First-principles data

HSE06 on r2SCAN geometries predicts that an O atom (bonded to 2 Ga and 1 Zn; 3.23 Å from the defect) at an O vacancy (charge 0; the missing O was bonded to 1 In, 1 Ga and 2 Zn; nearest metals Ga at 1.6 Å, Zn at 1.8 Å, In at 2.2 Å, Zn at 2.6 Å and Ga at 3.5 Å) in a-InGaZnO₄ at a low density of 5.53 g/cm³ (remark: such values missed their lab check; a learned potential made the glass) has a quadrupole coupling C_Q of ¹⁷O of 4.98 MHz.
LAK on r2SCAN geometries predicts that an O atom (bonded to 2 In and 1 Ga at 1.81 to 2.19 Å) in a-In–Ga–Zn–O with cation ratio In:Ga:Zn = 2:1:1 (quenched sample no. 7, free of defects) (remark: such values missed their lab check; a learned potential made the glass) has a quadrupole coupling C_Q of ¹⁷O of 4.29 MHz.
r2SCAN gives an O atom (bonded to 3 Ga; 2.80 Å from the defect) at an O vacancy holding two H (charge +2; as one H on metal and a hydroxyl; the missing O was bonded to 3 Ga; nearest metals Ga at 1.8 Å, Ga at 1.9 Å, Ga at 2.4 Å, Ga at 3.1 Å and Ga at 3.5 Å) in amorphous-phase Ga₂O₃ (remark: such values missed their lab check; a learned potential made the glass) a quadrupole coupling C_Q of ¹⁷O of 4.88 MHz and a field-gradient asymmetry η of 0.35.
r2SCAN gives an O atom (bonded to 4 In; 3.23 Å from the defect) at an O vacancy (charge 0; the missing O was bonded to 2 In and 1 Ga; nearest metals Ga at 1.6 Å, In at 2.0 Å, In at 2.6 Å, In at 2.9 Å and In at 3.7 Å) in amorphous In-Ga-O with In:Ga = 3:1 (remark: such values missed their lab check; a learned potential made the glass) a quadrupole coupling C_Q of ¹⁷O of 3.52 MHz and a field-gradient asymmetry η of 0.68.
LAK on r2SCAN geometries gives an O atom (bonded to 1 In, 1 Ga and 2 Zn; 2.72 Å from the defect) at interstitial H (charge -1; as a hydroxyl; nearest metals In at 2.5 Å, In at 2.6 Å, Zn at 2.6 Å, Zn at 2.8 Å and In at 2.9 Å) in a-In–Ga–Zn–O with cation ratio In:Ga:Zn = 1:1:2 (remark: such values missed their lab check; a learned potential made the glass; metals trap two of the electrons, and in HSE06 such forms are almost never as stable as charge +1) a quadrupole coupling C_Q of ¹⁷O of 2.23 MHz.
r2SCAN with semicore states predicts that an O atom (bonded to 1 Ga and 3 Zn at 1.97 to 2.05 Å) in amorphous In-Ga-Zn oxide (In:Ga:Zn = 1:3:6) (defect-free, quenched sample 4) (remark: such values missed their lab check; a learned potential made the glass) has a quadrupole coupling C_Q of ¹⁷O of 1.48 MHz.
r2SCAN predicts that an O atom (bonded to 1 In, 1 Ga and 2 Zn; 2.46 Å from the defect) at interstitial H (charge -1; as H on metal; nearest metals Ga at 1.6 Å, Zn at 2.0 Å, In at 2.7 Å, Zn at 3.0 Å and Zn at 3.3 Å) in amorphous In-Ga-Zn oxide (In:Ga:Zn = 4:2:3) (remark: such values missed their lab check; a learned potential made the glass; usually not the lowest form at this charge) has a quadrupole coupling C_Q of ¹⁷O of -2.52 MHz and a field-gradient asymmetry η of 0.82.
LAK on r2SCAN geometries gives an O atom (bonded to 3 Ga; 2.60 Å from the defect) at an O vacancy holding one H (charge +1; as H on metal; the missing O was bonded to 3 Ga; nearest metals Ga at 1.8 Å, Ga at 2.2 Å, Ga at 2.3 Å, Ga at 2.8 Å and Ga at 3.4 Å) in amorphous In-Ga-O with In:Ga = 1:5 (remark: such values missed their lab check; a learned potential made the glass) a quadrupole coupling C_Q of ¹⁷O of 3.67 MHz.